Calculations on Ir2Mg3Si [Fd-3m] with r²SCAN yield an electronic density of states at the Fermi level N(E_F) of 0.28 per eV per atom.